Calculated properties

formula & symmetry & case & method & remark & result \\
\hline
monoclinic P21/c HfO$_{2}$ with 1.56% anion-site C doping and 1.56% of O sites vacant for charge compensation & - & supercell of Hf$_{32}$CO$_{62}$, σ$_{ij}$ = 0 for all components & GGA-PBEsol & not checked against measurements & energy above the polar orthorhombic phase (Pca2_1) -72.3 meV per formula unit \\
interstitial O near the interface of amorphous HfO2 on amorphous InGa3Zn2O8 & - & 1.0 Å into the amorphous InGa3Zn2O8 from interface 2, bonded to 1 Hf + 1 In + 2 O at charge +2, bonded to 2 Hf + 1 In at charge -2 & r²SCAN & one site in one model; the defect moves or rebonds away from this site; the same calculation in HSE06 missed its lab check & spacing of the (q/q−1) and (q+1/q) charge transition levels, U_eff = ε(q/q−1) − ε(q+1/q), at q = 0 1.47 eV \\
N5 Ta4 & I4/m & Zr in an interstitial position (Zr$_{\mathrm{i}}$) & optB86b-vdW on r²SCAN geometries & not checked against measurements; it pushes an atom of Ta off its site & E$_{sol}$(Zr) vs. bulk Zr -0.91 eV \\
initially unpassivated gold (111) surface with chlorine adsorbed to an areal density of 20.6 atoms/nm² & - & reaction Cl(g) → Cl(surface), in-plane supercell area: 0.87 nm2 & RPBE//r²SCAN+rVV10 & r2SCAN+rVV10 missed its lab check; a lower structure may exist; a rebuilt layer, which a real surface needn't reach & cumulative average reaction energy up to this coverage, starting from zero -1.55 eV \\
the reaction SiH3Cl* → SiH3* + Cl* on Si-terminated NiSi2(111) precovered with 9.5 Cl per nm² & - & 1.15 nm² cell & rev-vdW-DF2 & this method missed its lab check on clean surfaces' barriers; the surface itself rearranges; the layer rearranges into a higher form than its reference, and a lower one may exist; it binds differently on the clean surface & change in transition-state energy from the clean surface, with both energies relative to the gas 2.45 eV \\
Si(100)-p(2×2) + 3.4 I/nm², adsorbed on the bare buckled-dimer surface & - & reaction I(g) → I(surface), in-plane supercell area: 1.18 nm2 & r²SCAN+rVV10 & this method missed its lab check on metals & cumulative average reaction energy up to this coverage, starting from zero -3.08 eV \\
reaction Ir(MeCp)(chd)(g) + 12 H2O(g) → Ir(s) + C6H6(g) + 6 CO2(g) + 33/2 H2(g) & - & chd: 1,3-cyclohexadiene & optB88-vdW//rev-vdW-DF2 & this method missed its lab check, putting depositions too far uphill & electronic reaction energy ΔE$_{r}$ 3.92 eV; ΔG$_{rxn}$ (200 °C, each gas at 1 bar) -4.51 eV; ΔG$_{rxn}$ (300 °C, each gas at 1 bar) -5.65 eV; ΔG$_{rxn}$ (400 °C, each gas at 1 bar) -6.84 eV \\
GeSe in the amorphous state & - & reaction Ge-Ge + CH3OH → Ge-OCH3 + H-Ge of one molecule with one Ge-Ge bond, reaction at one typical bond 2.72 Å long, with 2 Se and 1 Ge around the attacked germanium and 2 Se and 2 Ge around the outgoing one, whose remaining bonds lie 114°, 115° and 127° from the reacting bond & r²SCAN+rVV10 & this method missed its lab check on reaction energies; a learned potential made the glass; includes a lasting rearrangement of the glass & Gibbs free energy of reaction at 25 °C with each gas at 1 bar 1.58 eV; Gibbs free energy of reaction at 400 °C with each gas at 1 bar 2.30 eV; Gibbs free energy of reaction at 900 °C with each gas at 1 bar 3.21 eV \\